Task: estimate the DFT (PBEsol) result for orthorhombic In1 S1 in Pnnm, orthorhombic ((010) biaxial strain, ε_∥ = -4.5%, ε_⊥ = 0).
Answer: total energy per atom referenced to zero strain 24.76 meV per atom and average in-plane stress (tensile positive) -4.295 GPa

Task: estimate the DFT (PBEsol) result for monoclinic Mg1 Pb1 S4 Sn1 Zn1 in P2/m, monoclinic (uniaxial strain ∥ [010]: +2.4%).
Answer: total energy per atom referenced to zero strain 2.434 meV per atom and longitudinal stress in uniaxial tension (+) or compression (−) 1.549 GPa

Task: estimate the DFT (PBEsol) result for tetragonal B2 N1 P1 in P-4m2, tetragonal (+2.4% equibiaxial strain in (001)).
Answer: total energy per atom referenced to zero strain 14.47 meV per atom and average in-plane stress (tensile positive) 11.01 GPa

Q: What does SCAN+rVV10 give for monoclinic Au2 Hg1 S3 Si1 Te1 in Cm, monoclinic (+0.75% equibiaxial strain in (001))?
A: The total energy per atom referenced to zero strain is 0.364 meV per atom and the average in-plane stress (tensile positive) is 0.231 GPa.

Task: estimate the vdW-DF2 result for Sn3Si5GeC3 in Cm (-1.5% biaxial strain in the (001) plane).
Answer: total energy per atom referenced to zero strain 5.848 meV per atom and average in-plane stress (tensile positive) -3.166 GPa

Task: estimate the hybrid DFT (HSE06) result for monoclinic Ag1 Au1 Pt2 in P2/m, monoclinic (+2% equibiaxial strain in (001)) (remark: doubtful).
Answer: total energy per atom referenced to zero strain 11.98 meV per atom

Task: estimate the PET-OMAD-S (machine-learned potential) result for tetragonal Rh1 Ti2 in I4/mmm, tetragonal (-1.2% equibiaxial strain in (001)).
Answer: total energy per atom referenced to zero strain 3.012 meV per atom and average in-plane stress (tensile positive) -2.727 GPa

Task: estimate the DFT (r2SCAN) result for hexagonal Cu3 Sn1 in P6_3/mmc, hexagonal (sheared by +1.5% between the [1-100] and [11-20] axes).
Answer: total energy per atom referenced to zero strain 0.149 meV per atom and τ 0.280 GPa

Task: estimate the GAM result for rhombohedral Pb4 S4 Se1 Sn1 in R-3m, rhombohedral (-1% equibiaxial strain in (0001)).
Answer: total energy per atom referenced to zero strain 1.522 meV per atom and average in-plane stress (tensile positive) -0.794 GPa

Task: estimate the Stillinger-Weber (force field) result for monoclinic Cd1 Hg1 Se2 in Cm, monoclinic (+0.75% equibiaxial strain in (001)).
Answer: total energy per atom referenced to zero strain 0.862 meV per atom and average in-plane stress (tensile positive) 0.653 GPa

Task: estimate the PET-OMat-S (machine-learned potential) result for cubic Ba2 In1 O6 P1 in Fm-3m, cubic (+2.25% equibiaxial strain in (001)).
Answer: total energy per atom referenced to zero strain 8.986 meV per atom and average in-plane stress (tensile positive) 4.744 GPa

Q: What does SevenNet-l3i5 (machine-learned potential) give for TaRh2 in Cmcm (-1.2% biaxial strain in the (010) plane)?
A: The total energy per atom referenced to zero strain is 3.607 meV per atom and the average in-plane stress (tensile positive) is -3.215 GPa.